Al/Co-terminated CoAl(110) with adsorbed CH3CH(CH3)NCHCHNC(CH2)CH3 by rev-vdW-DF2 (remark: this method missed its lab check on binding energies) => harmonic Gibbs free energy of adsorption at 10 Pa and 200 °C -2.32 eV, harmonic Gibbs free energy of adsorption at 10 Pa and 300 °C -1.97 eV, harmonic Gibbs free energy of adsorption at 10 Pa and 400 °C -1.62 eV
BF3 on a (2×2)-O overlayer at fcc hollows on Ir(111), θ_O = 1/4 ML, 0.98 intact molecules per nm² by r2SCAN+rVV10 (remark: a bond of the surface opens) => Bader charge on the adsorbate (net, positive for electron loss) 0.05 e, work function change upon adsorption 0.96 eV
clean Co(0001), reaction Ru(tmm)(CO)3 → Ru(tmm)(CO)2* + CO* (Ru(tmm)(CO)3 = tricarbonyl(trimethylenemethane)ruthenium) at a full inhibitor layer of acetic acid (bound by AcOH → C2H3O2* + ½ H2; 6.8 per nm²), 1.47 nm² supercell, gas pressure 10 Pa by transition-state theory on rev-vdW-DF2//r2SCAN+rVV10 (remark: not checked against measurements; a structure isn't fully relaxed; a surface atom is drawn up, over an unknown barrier; from a constrained structure, not a true saddle; the inhibitors move aside, over an unknown barrier; with estimated vibrations) => decadic logarithm of the rate coefficient in s⁻¹ for reaction out of the adsorbed state at 250 °C -19.8
amorphous indium zinc oxide with an atomic In:Zn ratio of 1:5, O atom (neighbours Zn at 1.93 Å (which has 4 O), Zn at 2.01 Å (4 O), Zn at 2.10 Å (4 O), In at 2.19 Å (4 O); 3.07 Å from the defect) at an O vacancy (charge +1; the missing O was bonded to 3 In; nearest metals In at 1.9 Å, In at 2.2 Å, In at 2.9 Å, Zn at 3.1 Å and Zn at 3.2 Å) by LAK on r2SCAN geometries (remark: a learned potential made the glass; it may ionize in a larger cell; this form is never the stable one in HSE06) => site-projected s spin magnetisation (PAW sphere) 0.010 electrons, p-electron spin moment of the atom within its PAW sphere 0.085 electrons
α-cristobalite SiO2(101) surface with 4.9 single silanols/nm², etch step (*O)Si(CH3)3 + HF(g) + NH3(g) → *OH + NH3(g) + SiF(CH3)3(g) (HF breaking the last Si-O back bond, with NH3 as the proton's relay), simulation box with 1.63 nm² in-plane area by HSE06-D3(BJ)//r2SCAN+rVV10 with a ωB97M-V cluster correction (remark: not checked against measurements) => total adsorption energy of the two co-adsorbed reactants (negative for exothermic adsorption) -1.55 eV
bare Cu(111), reaction HfCp(NMe2)3 → C11H22HfN3* + H* (by C-H scission; HfCp(NMe2)3 = (cyclopentadienyl)tris(dimethylamido)hafnium) at a full inhibitor layer of benzotriazole (bound by benzotriazole → C6H4N3* + ½ H2; 4.7 per nm²), less one molecule per cell,, 1.48 nm² cell by r2SCAN+rVV10 (remark: not checked against measurements; a product has no bond to the surface, and might desorb; the inhibitors move aside, over an unknown barrier) => E(adsorbed products) − E(separated reactants) -0.19 eV
gas-phase reaction CH2CHCHCCH2 → CH2CCHCCH + H2 by rev-vdW-DF2//PBE0-D3(BJ) (remark: not checked against measurements) => ΔH_rxn at 298 K 181.2 kJ mol⁻¹
amorphous Si4O5N2, one NH3 molecule, at one cell's bottleneck, in a ring of 7 Si, 2 N and 5 O atoms, centred 1.79 Å from the nearest atom of the undisturbed glass, closest contact N to Si 1.80 Å by PBE0-D3(BJ) on r2SCAN+rVV10 geometries (remark: not checked against measurements; a learned potential made the glass; bonds of the glass change) => permeation activation energy EP (maximum along the most favorable pathway through the glass, measured from the free gas) 1.00 eV, activation energy for diffusion, from the most stable site to the top of the easiest path through the glass 2.03 eV
(100) HfF4 surface, reaction Hf* + 4 F* + 4 SiBr4(g) → Hf vacancy + HfBr4(g) + 4 SiFBr3(g) at a top Hf atom (originally bonded to 6 F), periodic surface cell, 1.52 nm² in area by RPBE//r2SCAN+rVV10 (remark: r2SCAN+rVV10 missed its lab check on which materials etch) => overall ΔE per removed atom -0.09 eV
gaseous Ti(vinyl)3, name: trivinyltitanium by ωB97M-V//ωB97X-D3(BJ) (remark: not checked against measurements; a ground state's spin is unsure) => AEA (anion rearranges) 0.60 eV
Al substituting for Ru at the coincidence interface of RuAl(110) with Si-terminated 3C-SiC(111), lowest-energy position, area per antisite 1.64 nm², commensurate at 13:20 surface cells, twist angle of 16.1°, in-plane strains of 0.8% and -1.3% in SiC by r2SCAN meta-GGA (remark: an idealized interface, with no sites tried inside the SiC; the host has moments that may be an artifact) => Voronoi-partitioned volume per atom for the Al antisite atom 14.8 Å³
Si, point defect Ca_i, most stable geometry for each charge state by HSE06 hybrid DFT => CTL (+2/+1) referenced to the valence band edge, cell volume changed hydrostatically by -1.5% 0.870 eV, CTL (+2/+1) referenced to the valence band edge, cell volume changed hydrostatically by +1.5% 0.922 eV, Ev-referenced +2/+1 charge-state transition energy at -2% biaxial strain in the (001) plane, most favourable orientation 0.684 eV, Ev-referenced +2/+1 charge-state transition energy at +2% biaxial strain in the (001) plane, most favourable orientation 0.638 eV, (+2/+1) charge transition level above the VBM at -1% strain under uniaxial stress along [110], most favorable defect orientation 0.798 eV, (+2/+1) charge transition level above the VBM at +1% strain under uniaxial stress along [110], most favorable defect orientation 0.829 eV